First-principles data

PBEsol run on ScRbF2BrCl in I4/mmm, No. 139 finished: hole conductivity effective mass (directional harmonic mean) = 1.466 m_e, Hill-averaged shear modulus G_H = 21.18 GPa, Hill-averaged Young's modulus = 54.50 GPa, maximum phonon frequency at Γ (simulation cell) = 559.1 cm⁻¹, enthalpy of mixing ΔH_mix from the P4/mmm end members RbScF2Cl2 and RbScF2Br2 = 4.949 meV/atom, Hill-averaged Poisson ratio = 0.286
LDA run on GaCsSe2 in C2/c, No. 15 finished: hole conductivity effective mass (directional harmonic mean) = 1.047 m_e
HSE06 run on SnCdSTe in Cm, No. 8 finished: hole conductivity effective mass (directional harmonic mean) = 0.869 m_e
optB88-vdW run on ordered Cs0.4Li0.6At in C2/m, No. 12 finished: hole conductivity effective mass (directional harmonic mean) = 0.760 m_e
HSE12s+SOC run on VNbHfSrO8 in Cm, No. 8 finished: hole conductivity effective mass (directional harmonic mean) = 2.285 m_e, Hill-averaged shear modulus G_H = 30.87 GPa, Hill-averaged Young's modulus = 78.72 GPa, maximum phonon frequency at Γ (simulation cell) = 1015 cm⁻¹, enthalpy of mixing ΔH_mix from the C2/m end members SrHfV2O8 and SrHfNb2O8 = 6.257 meV/atom, Hill-averaged Poisson ratio = 0.275
PBEsol run on Rb3BrI2 in P-3m1, No. 164 finished: hole conductivity effective mass (directional harmonic mean) = 1.294 m_e, Hill-averaged shear modulus G_H = 5.79 GPa, Hill-averaged Young's modulus = 14.94 GPa, C11 = 19.26 GPa, C12 = 6.62 GPa
AM05 run on Na2CsAs in Fm-3m, No. 225 finished: hole conductivity effective mass (directional harmonic mean) = 0.179 m_e, C11 = 38.47 GPa, C12 = 9.46 GPa, C44 = 0.17 GPa, Hill-averaged shear modulus G_H = 9.24 GPa
PBEsol run on Ag2MgSiTe4 in I-42m, No. 121 finished: hole conductivity effective mass (directional harmonic mean) = 0.197 m_e, Hill-averaged shear modulus G_H = 13.90 GPa, Hill-averaged Young's modulus = 37.90 GPa, C11 = 58.93 GPa, C12 = 41.65 GPa
PBEsol run on LaBaNaI6 in P3, No. 143 (remark: doubtful) finished: hole conductivity effective mass (directional harmonic mean) = 0.633 m_e
LDA run on Ag2CaS2 in P-3m1, No. 164 finished: hole conductivity effective mass (directional harmonic mean) = 0.345 m_e, Hill-averaged shear modulus G_H = 32.23 GPa, Hill-averaged Young's modulus = 85.19 GPa, C11 = 126.5 GPa, C12 = 62.47 GPa
vdW-DF-cx run on Pb3MgS4 in P3m1, No. 156 finished: hole conductivity effective mass (directional harmonic mean) = 0.757 m_e
mTASK run on Be2Si2P3As in C2, No. 5 finished: hole conductivity effective mass (directional harmonic mean) = 0.292 m_e